Formula	Symmetry	System	Method	Average volume per atom [Å3/atom]
ordered Sc0.75In0.25N	C2/c	+3% biaxial strain parallel to (001)	r2SCAN	12.3